Calculated properties

initially bare Si(111), with adatoms and rest atoms (2×2), after adsorbing 3.9 HCl per nm², 1.53 nm² cell by r²SCAN+rVV10 (remark: a rebuilt layer, which a real surface needn't reach; from a provisional projection) -> mean ICOHP of the intact back bonds to Si before the modification (surface Si bonded to 1 Cl of the added atoms) -5.18 eV, mean ICOHP of the intact back bonds to Si after the modification (surface Si bonded to 1 Cl of the added atoms) -5.53 eV
a-InGaZnO (In:Ga:Zn = 1:4:1), O atom (bonded to 1 In and 3 Ga at 1.87 to 2.60 Å), defect-free, quenched sample 4 by r²SCAN with semicore states (remark: such values missed their lab check; a learned potential made the glass) -> quadrupole coupling C_Q of ¹⁷O 2.95 MHz
amorphous In-Zn oxide (In:Zn = 5:1), O atom (bonded to 4 In at 2.09 to 2.24 Å), defect-free, quenched sample 7 by LAK on r²SCAN geometries (remark: such values missed their lab check; a learned potential made the glass) -> quadrupole coupling C_Q of ¹⁷O 3.01 MHz
fluorine-terminated m-HfO2(-111) with a F surface density of 18.3 nm⁻², reaction Hf* + 4 F* + 2 Hacnac(g) → Hf vacancy + HfF2(acnac)2(g) + 2 HF(g) (acnac = 4-iminopent-2-en-2-olate) at a top Hf atom (originally bonded to 6 F; already out on the surface, 6.3 Å from its lattice site), in a rebuilt form of the surface, 1.31 nm² cell by HSE06-D3(BJ)//r²SCAN+rVV10 (remark: r2SCAN+rVV10 missed its lab check on which materials etch; the surface has many rebuilt forms, and lower ones may exist; the surface is metastable, as it has a lower form) -> overall reaction energy per atom removed 2.20 eV
Ta diffusion along the Σ11 (113)[1-10] symmetric tilt grain boundary in fcc Rh by RPBE (remark: the same calculation in r2SCAN missed its lab check) -> activation energy including any defect formation (along [1-10]) 2.16 eV, activation energy including any defect formation (along [33-2]) 3.11 eV, activation energy in the easiest direction minus the bulk's -1.29 eV, activation energy in the easiest direction minus the bulk's, plus the segregation energy -1.31 eV
a Ge dangling bond (backed by two Ge and one O) near the interface of HfO2 on Ge(001), 0.4 Å into the Ge from interface 2, the lower (001) face of Ge against HfO2, total charge 0, reaction: Ge-H + H2O → Ge-OH + H2 by HISS (remark: one path at one site in one model; an end point may not be fully relaxed; may include a change elsewhere in the stack; the climb out of an intermediate well exceeds this barrier; more than one step, with one saddle converged; not checked against measurements) -> reverse barrier 0.47 eV
hydroxylated monoclinic HfO2(-111), with 2.3 terminal OH and 2.3 bridging OH per nm², band of the bend of CH bonded to two C and Ru (mixed with the C-C stretch of CH bonded to two C and Ru; the 4th highest in wavenumber of 6 such; 2 modes per cell) at the reacting site after the step O-H* + RuCp2 → O-Ru(C5H5)* + CpH, 1.3 nm² cell by rev-vdW-DF2 (remark: such values missed their lab check in r2SCAN+rVV10; the product may have lower forms) -> harmonic wavenumber (intensity-weighted mean) 979 cm-1
As dangling bond (backed by two Ga and one As) with added F near the interface of Al2O3 on As-terminated GaAs(001), 1.2 Å into the GaAs from interface 2, the lower As-terminated (001) face of GaAs against Al2O3 by HSE06 (remark: one site in one model; the passivant doesn't stay bonded at the defect; the defect moves or rebonds away from this site) -> net spin moment (charge state 0) 0.00 μB, length of the F atom's shortest bond, to Al (charge state 0) 1.870 Å, intrinsic atomic orbital (IAO) charge of the F atom (charge state 0) -0.54 e
Ti at the Σ5 (310)[001] symmetric tilt grain boundary in fcc Al, one solute atom per 1.01 nm² by PBEsol (remark: only its sign in r2SCAN was checked against measurements; may depend on the cell's size) -> Rice-Wang change in the work of separation per solute atom (negative if embrittling) (solute at its most stable site on either fracture surface) 0.14 eV
SnF4 surface with (001) orientation, reaction Sn* + 4 F* + 4 HBr(g) → Sn vacancy + SnBr4(g) + 4 HF(g) at a top Sn atom (originally bonded to 6 F), 1.65 nm² cell by HSE06-D3(BJ)//r²SCAN+rVV10 (remark: r2SCAN+rVV10 missed its lab check on which materials etch) -> overall reaction energy per atom removed 1.42 eV
Cl on O's site in amorphous In-Ga-Zn oxide (In:Ga:Zn = 3:1:1), mean over sites by HSE06 + transition-state theory with r²SCAN prefactors (remark: a learned potential made the glass; not checked against measurements; a lower hop is often missed; one hop doesn't show how mobile it is) -> log10 of the lowest-barrier hop's rate per second (charge +1, Cl moves to another place, at 100 °C) -11.1, log10 of the lowest-barrier hop's rate per second (charge +1, Cl moves to another place, at 250 °C) -4.2, log10 of the lowest-barrier hop's rate per second (charge +1, Cl moves to another place, at 400 °C) -0.4
Mo(acac)3 on Mo(110) with 14.3 preadsorbed Zn atoms per nm², 1.75 nm² cell, acac: acetylacetonate by rev-vdW-DF2 (remark: this method missed its lab check on clean surfaces) -> adsorption energy (negative if bound) -0.64 eV
layered hexagonal (held flat) AlN with Ga on 12.5% of the cation sites and La on 12.5% of the cation sites, stress-free, one quasi-random Al36Ga6La6N48 cell by PBEsol (remark: not checked against measurements) -> energy relative to the wurtzite phase 264.9 meV per formula unit
Rh(CH2CHCH2)(CO)2 + In(CH3)3 → Rh(CH3)(CO)2 + In(CH2CHCH2)(CH3)2 TS (ligand exchange, gas phase), singlet path by ωB97X-D3(BJ) -> In-C distance (forming bond) 2.44 Å, In-C Mayer bond order (forming bond) 0.45
polar orthorhombic (Pca21) ZrO2 with Al on 3.12% of the cation sites and H on 1.56% of the anion sites, stress-free, one quasi-random Zr31AlO63H cell by r2SCAN (remark: not checked against measurements) -> Hill bulk modulus 198 GPa, Hill shear modulus 102 GPa
zinc-blende Si0.5Ge0.5 [No. 216], B-vacancy pair (BGe–VGe), an ordered alloy, net spin 1 μB at charge 0 and 0 μB at charge -1 by r²SCAN + one-dimensional multiphonon theory with HSE06 coupling (remark: the same atoms are lower as another defect; the spin is unsure; a lower electronic state was found; the carrier changes its orbital on the way; from an extrapolated curve; near or past the s-wave limit, so it only shows fast capture; such values missed their lab check badly, and real capture can be far faster) -> direct multiphonon capture cross-section at 300 K (hole capture at charge -1) 1.8e-13 cm²
M-phase (P21/c) HfO2 (111) film with 6 layers of metal ions and vacuum on both sides, bare, doped with 1 Ti for Hf per 49 Å² cell, dopants in the outermost cation layer by PBEsol on r²SCAN+rVV10 geometries (remark: the same calculation in r2SCAN+rVV10 missed its lab check) -> segregation energy from the film's middle (negative if favorable) -0.321 eV per Ti
one adsorbed Hf atom on an Ag(100) substrate by r²SCAN+rVV10 -> distance to the nearest Ag atom (at its lowest site) 2.72 Å, height above the clean surface's outermost atom (at its lowest site) 1.70 Å, Bader charge (at its lowest site) 1.07 e, magnitude of its Hirshfeld spin moment (at its lowest site) 0.70 μB
4H-SiC(000-1), with one H on each top C atom, after adsorbing 24.4 O per nm², removal of one surface atom as Si(g), 0.98 nm² cell by r²SCAN+rVV10 (remark: not checked against measurements; a rebuilt layer, which a real surface needn't reach; an upper bound; on the hexagonally stacked one of this polytype's two terraces) -> removal energy (at the easiest site found, with any ligands taken from the surface) 12.35 eV
a-InGaZnO (In:Ga:Zn = 2:3:1), In atom (with a share of the trapped electrons; neighbours O at 2.10, 2.12 and 2.15 Å; nearest metal In at 2.72 Å; 2.02 Å from the defect) at an O vacancy (charge 0; the missing O was bonded to 3 In; nearest metals In at 1.8 Å, In at 2.0 Å, In at 2.5 Å, Zn at 3.4 Å and Ga at 3.5 Å) by LAK on r²SCAN geometries (remark: such values missed their lab check, which had only other elements; a learned potential made the glass) -> quadrupole coupling C_Q of ¹¹⁵In -308 MHz, field-gradient asymmetry η 0.71
hydrogen outdiffusion at the iridium (111) surface, the most weakly bound atom of an adsorbed layer of 10.3 H atoms/nm² (6 per cell), with the others left on the surface, from its most stable site 2.15 to 4.3 Å deep to that up to 2.15 Å deep by r²SCAN+rVV10 on rescaled rev-vdW-DF2 geometries (remark: not checked against measurements; not the effective barrier, as the route passes a lower minimum that would trap the atom) -> energy of the saddle point relative to the starting site (without zero-point energy) 0.29 eV
gaseous MoBr3, name: molybdenum tribromide by binary-encounter-Bethe (BEB) theory on G0W0 levels//ωB97X-D3(BJ) (remark: not checked against measurements) -> peak total electron-impact ionization cross section 18.0 Å², electron energy at the peak of the ionization cross section 62 eV
bare AlN(10-10), N atom (in C6H14N; bonded to 2 C, and to Al of the surface) of the adsorbed product of the step SiH3(NiPr2) → SiH3* + NiPr2*, coverage 1.08 per nm² by PBEsol ΔSCF on r²SCAN+rVV10 geometries (remark: not checked against measurements; the product may have lower forms) -> core-level N 1s binding-energy shift (relative to N bonded to 2 C and Si in gaseous SiH3(NiPr2)) -0.99 eV
Si vacancy with added 2 H near the interface of pseudomorphic Si0.75Ge0.25 on Si(001), 3.4 Å into the Si from interface 1 by HSE06 (remark: one site in one model) -> net spin moment (charge state +2) 0.00 μB
Ta2Si [I4/mcm], free-standing 0.41 nm thick (100) film, 4 atomic layers, both faces Si-terminated by PBEsol on rescaled r²SCAN geometries (remark: not checked against measurements) -> excess energy over the bulk crystal (0 K, surplus atoms referred to diamond Si) 1.148 eV/atom, excess energy per nominal surface area (0 K, surplus atoms referred to diamond Si) 2.38 J/m²
ZnO, Ag-Sn pair (AgZn–SnZn), charge +1 by r2SCAN -> Bader charge of O (one atom 1.5 Å from the defect's centre) -1.26 e, Bader charge of O (one atom 1.6 Å from the defect's centre) -1.26 e, Bader charge of Zn (one atom 2.8 Å from the defect's centre) 1.27 e, Bader charge of O (mean over 2 atoms 2.9 Å from the defect's centre) -1.28 e, Bader charge of Zn (one atom 2.9 Å from the defect's centre) 1.27 e, Bader charge of O (mean over 2 atoms 3.3 Å from the defect's centre) -1.23 e
added lanthanum atom in densified amorphous SiO2, charge +1, Fermi level at mid-gap, mean over cells' lowest sites by HSE06 on r²SCAN geometries (remark: not checked against measurements; the glass is a bond-switching model) -> solution energy (against a free La atom) -5.74 eV
α-quartz SiO2, Al-K pair (Al_Si–K_i), charge 0, C1 symmetry by RPBE at r²SCAN's lattice -> mean distance from Al to 3 O neighbours (for the defect's Al) 1.738 Å
thermal ALD of ScSi on Sc/Si-terminated ScSi(010) (axes c < a < b) from Sc(Me-amd)3, then SiHCl3, then H2, doses: 10 Pa for 2 s then 100 Pa for 10 s then 100 Pa for 10 s, with 5 s purges, Me-amd: N,N'-dimethylacetamidinate by a mean-field microkinetic model on r²SCAN+rVV10//rev-vdW-DF2 (worse than guessing on published processes) (remark: this model missed its lab check; the model has no silicide that is richer in Si; the model has no sink for the precursor's carbon, so any that stays limits growth; some by-products' volatility is assumed; saturation is unsure, as dense layers rebuild the surface; no growth of ScSi, with solid C favoured; that may be false, as this functional puts deposition too far uphill) -> net Sc growth per cycle (400 °C) 0.012 atoms/nm²
Co interstitial in a-Si4O5N2, charge +3, mean over cells' lowest sites by r2SCAN (remark: this method missed its lab check; a learned potential made the glass; charge or spin leaves the guest in some cells) -> distance from Co to its nearest atom 1.83 Å
Ge, S-F pair (S_Ge–F_i), at the measured lattice, charge -1, atom: F with 2 Ge at 1.85 to 2.39 Å, part of the defect by PBEsol ΔSCF on r²SCAN geometries (remark: such values missed their lab check, which had only other elements; one k-point can split like atoms by about 0.3 eV) -> core-level F 1s binding-energy shift (relative to interstitial F at charge -1) 1.38 eV
GaAs(110) slab with a single H adsorbed on every top-layer As and a single OH on every top-layer Ga, band of the Mo-O stretch of O bonded to Ga and Mo (mixed with the Ga-O stretch of O bonded to Ga and Mo; one mode per cell) at the reacting site after the step O-H* + MoO2Cl2 → O-MoO2Cl* + HCl, 1.4 nm² cell by rev-vdW-DF2 (remark: not checked against measurements; the product may have lower forms) -> infrared intensity (per cell, field normal to the surface) 150 km/mol